First-principles data

According to derived from the RPA on formation and cohesion (on PBEsol's orbitals), As6Ti5 (P-31m, no. 162) has a formation energy of a compound per As atom by the RPA of -1.51 eV.

According to derived from the RPA on formation and cohesion (on PBEsol's orbitals), rock salt scandium arsenide (Fm-3m, no. 225) has a formation energy of a compound per As atom by the RPA of -2.94 eV.